DFT results

* Al2TeO6 (space group P-31m): r²SCAN+rVV10 volume per atom 9.2 Å³/atom